DFT results

crystal  symmetry  method  result
BaSnSb2  #140  HSE06 with spin-orbit coupling  Eg(HSE06) − Eg(HSE06+SOC) 0.00 eV
Na3Fe6Co18SiP14  #35  r²SCAN  bulk elastic modulus 147 GPa